When Ba8La6H32Se (R-3) is calculated with r2SCAN+rVV10, the G is 27 GPa and the E is 67 GPa.
When Ba5PtAuAl18 (P-1) is calculated with r2SCAN meta-GGA, the G is 38 GPa and the E is 95 GPa.